Simulation summary

Compound & Symmetry & System & Functional & Remark & Result & experimental value \\
\hline
NiAs-type CrSe & P63/mmc & - & PBE & not the ground state & cell length a 3.770 Å; c-axis lattice parameter 6.116 Å; D$_{calc}$ 5.778 g cm⁻³; mean nearest-neighbour distance 2.660 Å; shortest nearest-neighbor distance 2.660 Å & a = 3.71, c = 6.03 Å (NiAs type), density 6.1 g/cm³ (hexagonal, 298 K) \\
B3 AlSb(110) & - & 4.4 Å film & MACE-MPA-0+D3(BJ) (machine-learned potential) & - & surface energy 0.66 J m-2 & - \\